{"compound": "naquite (FeSi)", "system": "under uniaxial strain of +3% in the [110] direction, other dimensions fixed", "method": "DFT (PBEsol)", "energy relative to the unstrained structure [meV/atom]": 12.24, "uniaxial stress (tension positive) [GPa]": 11.89}
{"compound": "Sc2ZrTaN4", "space_group": "P2/m", "system": "ε_[001] = +0.75%, uniaxial", "method": "PET-OMat-S (machine-learned potential)", "energy relative to the unstrained structure [meV/atom]": 0.667, "uniaxial stress (tension positive) [GPa]": 2.565}
{"compound": "Mo5Ge3", "space_group": "I4/mcm", "system": "under uniaxial strain of +1.5% in the [001] direction, other dimensions fixed", "method": "PET-OMAD-S (machine-learned potential)", "energy relative to the unstrained structure [meV/atom]": 3.626, "uniaxial stress (tension positive) [GPa]": 5.120}
{"compound": "InSbF6", "space_group": "C2/m", "system": "ε_[100] = -3%, uniaxial", "method": "DFT (PBEsol)", "energy relative to the unstrained structure [meV/atom]": 1.704, "uniaxial stress (tension positive) [GPa]": -0.529}
{"compound": "ZnS", "space_group": "P63mc", "system": "ε_[1-100] = +0.75%, uniaxial", "method": "r2SCAN meta-GGA", "energy relative to the unstrained structure [meV/atom]": 0.359, "uniaxial stress (tension positive) [GPa]": 0.848}
{"compound": "Ir7Ni", "space_group": "Fm-3m", "system": "ε_[110] = +1.5%, uniaxial", "method": "PET-OMat-S (machine-learned potential)", "energy relative to the unstrained structure [meV/atom]": 4.313, "uniaxial stress (tension positive) [GPa]": 6.370}
{"compound": "In5GaAs2Sb4", "space_group": "Pm", "system": "under uniaxial strain of +1% in the [010] direction, other dimensions fixed", "method": "r2SCAN meta-GGA", "energy relative to the unstrained structure [meV/atom]": 0.785, "uniaxial stress (tension positive) [GPa]": 0.927}
{"compound": "LaTaO4", "space_group": "Cmc21", "system": "ε_[100] = -1.5%, uniaxial", "method": "SevenNet-0+D3(BJ) (machine-learned potential)", "energy relative to the unstrained structure [meV/atom]": 2.776, "uniaxial stress (tension positive) [GPa]": -4.281}
{"compound": "ZrSn3Se8", "space_group": "P-3m1", "system": "strained +2.25% in shear between [11-20] and [0001]", "method": "PET-OMat-S+D3(BJ) (machine-learned potential)", "energy relative to the unstrained structure [meV/atom]": 0.384, "shear stress [GPa]": 0.210}
{"compound": "2H-ScCuO2", "system": "strained +2.4% in shear between [1-100] and [11-20]", "method": "rigid-ion Morse (force field)", "energy relative to the unstrained structure [meV/atom]": 1.784, "shear stress [GPa]": 1.877}
{"compound": "Eu3SnZnTe5", "space_group": "R3m", "system": "ε_biax = -1.5% in the (0001) plane", "method": "MACE-MPA-0 (machine-learned potential)", "energy relative to the unstrained structure [meV/atom]": 2.625, "mean in-plane stress σ∥ (positive = tensile) [GPa]": -0.865}
{"compound": "Mg4WTe3O16", "space_group": "C2", "system": "ε_biax = -2% in the (001) plane", "method": "DFT (PBEsol)", "energy relative to the unstrained structure [meV/atom]": 7.985, "mean in-plane stress σ∥ (positive = tensile) [GPa]": -5.668}
{"compound": "rhombohedral LaFeO3", "space_group": "R-3c", "system": "under uniaxial strain of +2% in the [11-20] direction, other dimensions fixed", "method": "SevenNet-0 (machine-learned potential)", "remark": "doubtful: the cells may differ in a second way, such as a distortion that only some of them made, so their differences needn't come from the stated change", "energy relative to the unstrained structure [meV/atom]": 3.858}
{"compound": "In3GaSe3S", "space_group": "R3m", "system": "strained +1.2% in shear between [11-20] and [0001]", "method": "SevenNet-l3i5+D3(BJ) (machine-learned potential)", "energy relative to the unstrained structure [meV/atom]": 0.090, "shear stress [GPa]": 0.085}
{"compound": "ScCu7O12", "space_group": "Im-3", "system": "+1.5% biaxial strain in the (110) plane", "method": "SevenNet-l3i5 (machine-learned potential)", "energy relative to the unstrained structure [meV/atom]": 3.191, "mean in-plane stress σ∥ (positive = tensile) [GPa]": 3.480}
{"compound": "InSe", "system": "sheet, +1.6% uniaxial strain along a shortest lattice vector, other dimensions held", "method": "DFT (PBEsol)", "energy relative to the unstrained structure [meV/atom]": 1.285, "uniaxial stress (tension positive) [N/m]": 0.834}
{"compound": "Ag3P11", "space_group": "Cm", "system": "-4.5% biaxial strain in (001), no Poisson relaxation", "method": "PET-OMat-S (machine-learned potential)", "energy relative to the unstrained structure [meV/atom]": 36.45, "mean in-plane stress σ∥ (positive = tensile) [GPa]": -6.906}
{"compound": "BaSrFe2O6", "space_group": "P4/mmm", "system": "strained +2.25% in shear between [001] and [100]", "method": "PET-OMat-S (machine-learned potential)", "energy relative to the unstrained structure [meV/atom]": 1.727, "shear stress [GPa]": 1.952}
{"compound": "Zn4Cu3", "space_group": "I4/mmm", "system": "ε_[110] = +3%, uniaxial", "method": "r2SCAN meta-GGA", "remark": "doubtful", "energy relative to the unstrained structure [meV/atom]": 5.978}
{"compound": "AgAuZnSiS4", "space_group": "I-4", "system": "+1% biaxial strain in the (001) plane", "method": "PET-OMAD-S (machine-learned potential)", "energy relative to the unstrained structure [meV/atom]": 0.882, "mean in-plane stress σ∥ (positive = tensile) [GPa]": 0.695}
{"compound": "PtLi8", "space_group": "I4/mmm", "system": "ε_biax = -1.2% in the (001) plane", "method": "PET-OMAD-S (machine-learned potential)", "energy relative to the unstrained structure [meV/atom]": 0.591, "mean in-plane stress σ∥ (positive = tensile) [GPa]": -0.466}
{"compound": "Co4Ag3", "space_group": "R-3m", "system": "+1.5% uniaxial strain along [11-20]", "method": "PET-OMat-S (machine-learned potential)", "energy relative to the unstrained structure [meV/atom]": 1.261, "uniaxial stress (tension positive) [GPa]": 1.815}
{"compound": "SnGe5Se12", "space_group": "C2", "system": "ε_[100] = -1%, uniaxial", "method": "MACE-MPA-0+D3(BJ) (machine-learned potential)", "energy relative to the unstrained structure [meV/atom]": 0.308, "uniaxial stress (tension positive) [GPa]": -0.343}
{"compound": "TlCu2InCl6", "space_group": "R-3", "system": "ε_[11-20] = -1.5%, uniaxial", "method": "DFT (PBEsol)", "energy relative to the unstrained structure [meV/atom]": 0.331, "uniaxial stress (tension positive) [GPa]": -0.185}
{"compound": "α-PbO", "space_group": "P4/nmm", "system": "under uniaxial strain of +2% in the [100] direction, other dimensions fixed", "method": "DFT-LDA", "energy relative to the unstrained structure [meV/atom]": 1.845, "uniaxial stress (tension positive) [GPa]": 1.530}
{"compound": "LaAlS3", "space_group": "R-3c", "system": "+1.5% uniaxial strain along [1-100]", "method": "HSE06 hybrid DFT", "energy relative to the unstrained structure [meV/atom]": 0.858, "uniaxial stress (tension positive) [GPa]": 1.163}
{"compound": "Sr3Cr2O8", "space_group": "R-3m", "system": "ε_[0001] = +1.5%, uniaxial", "method": "MACE-MPA-0 (machine-learned potential)", "energy relative to the unstrained structure [meV/atom]": 1.186, "uniaxial stress (tension positive) [GPa]": 1.728}
{"compound": "Ca2Nb2SnGe", "space_group": "Cmcm", "system": "ε_[010] = -1%, uniaxial", "method": "SevenNet-l3i5 (machine-learned potential)", "energy relative to the unstrained structure [meV/atom]": 0.547, "uniaxial stress (tension positive) [GPa]": -0.755}
{"compound": "NiCuAl2", "space_group": "P4/mmm", "system": "+2% biaxial strain in (001), no Poisson relaxation", "method": "PET-OMAD-S (machine-learned potential)", "energy relative to the unstrained structure [meV/atom]": 8.255, "mean in-plane stress σ∥ (positive = tensile) [GPa]": 5.146}
{"compound": "CuHg2AlSe4", "space_group": "Cm", "system": "ε_[001] = +2%, uniaxial", "method": "r2SCAN meta-GGA", "energy relative to the unstrained structure [meV/atom]": 0.735, "uniaxial stress (tension positive) [GPa]": 0.122}
{"compound": "BaRu2SiP", "space_group": "I4mm", "system": "-1% uniaxial strain along [001]", "method": "CHGNet 0.3.0 (machine-learned potential)", "energy relative to the unstrained structure [meV/atom]": 0.260, "uniaxial stress (tension positive) [GPa]": -0.377}
{"compound": "Na3TeF", "space_group": "Pm-3m", "system": "ε_biax = +0.5% in the (001) plane", "method": "r2SCAN meta-GGA", "energy relative to the unstrained structure [meV/atom]": 0.645, "mean in-plane stress σ∥ (positive = tensile) [GPa]": 0.406}